Computed values

Within rev-vdW-DF2//r2SCAN+rVV10, the reaction O-H* + HfCl4 → O-HfCl3* + HCl at a full inhibitor layer of aniline (bound by aniline + NH2* → C6H6N* + NH3; 3.8 per nm²), less one molecule per cell, on aminated m-HfO2(001) slab carrying bridge-bonded NH2 (3.8 nm⁻²) and bridge-bonded OH (3.8 nm⁻²) (supercell area of 1.06 nm²) (remark: not checked against measurements; the slab has a lower form) is found to have a net reaction energy with reactants and products at infinite separation of -0.40 eV.
The reaction 2 C8H17S* → C16H34S* + S* at a full inhibitor layer of 1-octanethiol (bound by OctSH → C8H17S* + ½ H2; 5.6 per nm²) on clean TiN(100) surface (supercell area of 1.78 nm²) was studied in r2SCAN+rVV10 (remark: this method missed its lab check on layers' densities and losses; other bonds change too; the products may lie far above their lowest places), where its energy of reaction to the adsorbed products equals 0.89 eV.
Within optB88-vdW//r2SCAN+rVV10, the reaction [C4H12NSi]* + Mo(MeCp)(CO)2(NO) → [C4H12NSi]Mo(MeCp)(CO)(NO)* + CO (Mo(MeCp)(CO)2(NO) = dicarbonyl(methylcyclopentadienyl)(nitrosyl)molybdenum) at a full inhibitor layer of bis(dimethylamino)dimethylsilane (bound by SiMe2(NMe2)2 + H* → SiC4H12N* + C2H7N; 2.1 per nm²) on amorphous SiO2 with 4.1 OH/nm² (supercell area of 1.45 nm²) (remark: not checked against measurements; one patch of a glass that a learned potential made; the slab has a lower form) is found to have an E(adsorbed products) − E(separated reactants) of 0.42 eV and a net reaction energy with reactants and products at infinite separation of 0.68 eV.
The reaction [C4H9S]* + AlH3(NMe3) → H* + [C4H9S]AlH2(NMe3) (AlH3(NMe3) = trihydrido(trimethylamine)aluminium) at a full inhibitor layer of butanethiol (bound by BuSH → C4H9S* + ½ H2; 5.7 per nm²) on clean ruthenium (0001) surface (supercell area of 1.57 nm²) was studied in optB88-vdW//r2SCAN+rVV10 (remark: not checked against measurements; other bonds change too), where its E(adsorbed products) − E(separated reactants) equals 1.05 eV and its net reaction energy with reactants and products at infinite separation equals 1.03 eV.